Simulation summary

Q: What does r²SCAN+rVV10 give for AgCuInGaTe4 (101) [I-4] (terminated by Te over Ga, from the bulk band edges)?
A: The electron affinity is 4.45 eV.

Task: estimate the HSE06 result for the (20-1) surface of Ag2In2TeS3 [C2] (ending in Ag over S, from the bulk band edges).
Answer: electron affinity 4.72 eV

Task: estimate the r2SCAN result for LaZn2PN4 (102) [I-42m] (terminated by N over N and LaZn2P, from the bulk band edges).
Answer: electron affinity 2.06 eV

Task: estimate the HSE06 result for the (010) surface of C6H4Cl3CsN2O3 [P21/m] (ending in O over H, from the bulk band edges).
Answer: electron affinity 1.88 eV

Q: What does HSE06 give for Ag3CuO2 (11-20) [R-3m] (terminated by half a layer of Ag over AgCuO2, from the bulk band edges)?
A: The electron affinity is 3.56 eV.

Task: estimate the r2SCAN result for the (110) surface of Ba2Ti3O8 [C2/m] (ending in O over O and BaTi, from the bulk band edges).
Answer: electron affinity 1.97 eV

Q: What does r2SCAN give for the (100) surface of Cs2NaInF6 [Fm-3m] (ending in half a plane of Cs over F, from the bulk band edges)?
A: The electron affinity is 0.65 eV.

Q: What does r2SCAN give for the (110) surface of Bi2TeO6 [Cmce] (ending in half a plane of TeO2 over O, from the bulk band edges)?
A: The electron affinity is 4.86 eV.